DFT results

Task: estimate the PBEsol result for TlSiP (R3m).
Answer: G_Hill 34.36 GPa, Hill Young's modulus EH 87.32 GPa, elastic modulus C11 108.4 GPa, elastic modulus C12 41.34 GPa, elastic modulus C13 33.30 GPa and elastic modulus C33 140.6 GPa

Task: estimate the SG4 result for Cs3RbNa2Sb2 (P3m1).
Answer: G_Hill 7.68 GPa, Hill Young's modulus EH 18.92 GPa, elastic modulus C11 25.18 GPa, elastic modulus C12 8.05 GPa and elastic modulus C13 6.74 GPa

Q: What does PET-OMat-S (machine-learned potential) give for KLaSSe (R3m)?
A: The G_Hill is 20.10 GPa, the Hill Young's modulus EH is 50.31 GPa, the elastic modulus C11 is 70.88 GPa, the elastic modulus C12 is 21.83 GPa, the elastic modulus C13 is 18.83 GPa and the elastic modulus C33 is 48.57 GPa.

Task: estimate the PET-MAD-S 1.6 (machine-learned potential) result for Y4AsS3 (I4/mmm).
Answer: G_Hill 43.09 GPa, Hill Young's modulus EH 111.0 GPa, elastic modulus C11 213.7 GPa, elastic modulus C12 25.08 GPa, elastic modulus C13 24.92 GPa and elastic modulus C33 210.3 GPa